Formula & Symmetry & Functional & Net magnetic moment [μB/atom] \\
\hline
A-site-ordered perovskite AgCu$_3$V$_4$O$_{12}$ & - & r2SCAN & 0.00 \\
ScHf$_3$Ni$_2$Si$_4$ & Cm, #8 & r2SCAN & 0.00 \\